Calculated properties

transition-state theory on HSE06-D3(BJ)//r2SCAN+rVV10 run on amorphous SiO2 with 4.1×10¹⁴ OH/cm², HfI4 adsorbed on a full inhibitor layer of bis(dimethylamino)dimethylsilane (bound by SiMe2(NMe2)2 + H* → SiC4H12N* + C2H7N; 2.1 per nm²), surface cell area 1.45 nm² (remark: not checked against measurements; one patch of a glass that a learned potential made; the slab has a lower form; with estimated vibrations) finished: molecular desorption activation energy from the local Arrhenius slope at 250 °C = 0.95 eV, 150 °C rate constant for desorption as the intact molecule, as log10(k/s⁻¹) = 7.2, 250 °C rate constant for desorption as the intact molecule, as log10(k/s⁻¹) = 9.4, 350 °C rate constant for desorption as the intact molecule, as log10(k/s⁻¹) = 10.8